First-principles data

* trigonal Cd2AsI in #156: PET-OMAD-S+D3(BJ) (machine-learned potential) incompressibility 32 GPa
* cubic ordered Cd0.75Hg0.25S in #215, using the Cd3HgSe4 cell parameters: PET-OMAD-S (machine-learned potential) incompressibility 32 GPa
* orthorhombic Ir-Ag-Cu compound IrAgCu2 in #25: PET-OMat-S (machine-learned potential) incompressibility 151 GPa
* monoclinic CdMg2CuO4 (cadmium magnesium copper oxide) in #6: PET-OMat-S (machine-learned potential) incompressibility 104 GPa
* gamma-titanium aluminide in #123: PET-OMat-S (machine-learned potential) incompressibility 111 GPa; vs expt.: TiAl (γ, P4/mmm): bulk modulus = 110 GPa (298 K)
* cubic K-Sr compound K3Sr in #221: MACE-MPA-0 (machine-learned potential) incompressibility 4 GPa
* rhombohedral LiYTe2 (lithium yttrium telluride) in #160: PET-OMat-S (machine-learned potential) incompressibility 19 GPa
* tetragonal ordered In0.75Ga0.25Sb0.5As0.5 in #115: DFT (PBEsol) incompressibility 50 GPa